Q: What does r2SCAN+rVV10 give for a substrate-free HfO2 film with a thickness of 8 cation layers, cut parallel to the (110) plane of the polar Pca21 crystal (polar axis ∥ c, surface O-to-F exchange (2 F per O) at a coverage of 3 exchanged O per 36 Å² on each face) (remark: not checked against measurements; it may have no barrier to the lower form; only metastable)?
A: The cation layer 1–2 spacing (surface layer = 1, avg. of both sides) is 1.667 Å, the cation layer 2–3 spacing (surface layer = 1, avg. of both sides) is 2.106 Å, the cation layer 3–4 spacing (surface layer = 1, avg. of both sides) is 1.567 Å and the cation layer 4–5 spacing (surface layer = 1, avg. of both sides) is 2.043 Å.

Task: estimate the r2SCAN+rVV10 result for a free-standing (001) film of 6 cation layers cut from polar orthorhombic (Pca21) ZrO2 (polar axis c, with 2 NH3 taken up on each face per 27 Å² cell, faces named by its polarization as cut) (remark: not checked against measurements; the film left that phase as it relaxed, and what it became depends on the search).
Answer: cation interlayer distance d_1,2, counted from the positive polar face 2.285 Å, cation interlayer distance d_2,3, counted from the positive polar face 2.846 Å, cation interlayer distance d_3,4, counted from the positive polar face 2.317 Å, cation interlayer distance d_4,5, counted from the positive polar face 2.844 Å and cation interlayer distance d_5,6, counted from the positive polar face 2.321 Å

Q: What does r2SCAN+rVV10 give for a substrate-free Hf0.5Zr0.5O2 film with a thickness of 6 cation layers, cut parallel to the (101) plane of the polar Pca21 crystal (P ∥ c, alternating Hf/Zr planes, 3 H2O(ads) per face and 1 H⁺ moved (P+ face → P− face) per 37 Å²) (remark: not checked against measurements)?
A: The cation interlayer distance d_1,2, counted from the positive polar face is 1.695 Å, the cation interlayer distance d_2,3, counted from the positive polar face is 1.870 Å, the cation interlayer distance d_3,4, counted from the positive polar face is 1.812 Å, the cation interlayer distance d_4,5, counted from the positive polar face is 1.816 Å and the cation interlayer distance d_5,6, counted from the positive polar face is 1.790 Å.

Task: estimate the r2SCAN+rVV10 result for a freestanding (101)-oriented rutile SnO2 (P42/mnm) film 6 cation layers thick (with 1 adsorbed NH3 per face in a 27 Å² surface unit cell) (remark: not checked against measurements).
Answer: cation layer 1–2 spacing (surface layer = 1, avg. of both sides) 2.614 Å, cation layer 2–3 spacing (surface layer = 1, avg. of both sides) 2.666 Å and cation layer 3–4 spacing (surface layer = 1, avg. of both sides) 2.648 Å

Task: estimate the r2SCAN+rVV10 result for a free-standing (01-11) film of 6 cation layers cut from hexagonal (P-3m1) La2O3 (lattice allowed to relax in the film plane, areas evaluated as cut, nothing adsorbed, axes of the 3.9 × 3.9 × 6.1 Å cell) (remark: not checked against measurements).
Answer: cation layer 1–2 spacing (surface layer = 1, avg. of both sides) 2.974 Å, cation layer 2–3 spacing (surface layer = 1, avg. of both sides) 3.067 Å and cation layer 3–4 spacing (surface layer = 1, avg. of both sides) 3.012 Å

Task: estimate the r2SCAN+rVV10 result for I41/amd TiO2 (anatase) as a freestanding (112) slab 6 cation layers thick (pristine surfaces, 2D lattice optimized, areas of the initial as-cut cell) (remark: not checked against measurements).
Answer: cation layer 1–2 spacing (surface layer = 1, avg. of both sides) 2.257 Å, cation layer 2–3 spacing (surface layer = 1, avg. of both sides) 2.303 Å and cation layer 3–4 spacing (surface layer = 1, avg. of both sides) 2.298 Å